Calculated properties

HSE06 gives an O vacancy near the interface of amorphous HfO2 on amorphous Al2O3 (0.1 Å into the amorphous Al2O3 from interface 1) (remark: one site in one model; one charge is only metastable; the glass itself may hold the carrier; this method missed its lab check) a thermodynamic transition level ε(-1/-2) relative to the valence band maximum of amorphous HfO2 of 5.53 eV.
r2SCAN predicts that a near-interfacial V_O defect (neighbor substitution: 2 Hf → 2 La) in the all-amorphous HfO2/SiO2 heterostructure (5.5 Å into the a-HfO2 from interface 1) (remark: one site in one model; the glass itself may hold the carrier; includes a wider rearrangement of the stack; the same calculation in HSE06 missed its lab check) has a thermodynamic transition level ε(0/-1) relative to the valence band maximum of amorphous HfO2 of 3.73 eV and a thermodynamic transition level ε(-1/-2) relative to the valence band maximum of amorphous HfO2 of 3.94 eV.